monoclinic yttrium scandium indium nitride (YSc₄InN₆) in Cm, no. 8 / r²SCAN / conduction-band effective mass 0.33 m0
monoclinic tin platinum sulfide (SnPtS₄) in P2/m, no. 10, biaxially strained by -1% in the (100) plane / GGA-PBE (remark: doubtful: it includes the strain energy of another functional's geometry) / energy relative to the unstrained structure 6.057 meV atom⁻¹
tetragonal platinum dialuminide in I4/mmm, no. 139 / GGA-PBE / cell parameter a 3.410 Å / length of lattice vector c 7.908 Å / crystallographic density Dx 8.993 g/cm³ / nearest-neighbor distance averaged over all atoms 2.601 Å / shortest Pt nearest-neighbour distance 2.671 Å / maximum distance from Pt to its first-shell neighbors 2.731 Å; vs measured: PtAl2 (Fm-3m): density 7.963 g/cm³ (X-ray)
tetragonal hafnium cobalt vanadium silicide (HfCoVSi₂) in I4̄m2, no. 119, lattice parameters set to HfCoNiSi₂ values / GGA-PBEsol / DOS at the Fermi level 0.848 states/eV per atom / spin polarization near the Fermi level -1.72 % / largest local spin magnetic moment μ_spin 0.899 μB
hexagonal Rb₄PCl in P6̄m2, no. 187, under 2 GPa pressure / GGA-PBEsol / volume change -11.45 %
tetragonal Li₂TaPO₆ in P4/m, no. 83 / GGA-PBE / second-order elastic constant C33 422.4 GPa / second-order elastic constant C44 106.2 GPa
LaYbAl2O6 in P-3m1, at 10 GPa / GGA-PBEsol (remark: 4f levels left out) / directionally averaged hole effective mass (harmonic mean) 1.666 m0
rock-salt CaS in Fm-3m / GGA-PBE / cell parameter a 5.717 Å / crystallographic density Dx 2.565 g/cm³ / nearest-neighbor distance averaged over all atoms 2.858 Å; vs measured: a = 5.68 Å (cF8), density 2.58 g/cm³ (oldhamite, specific gravity)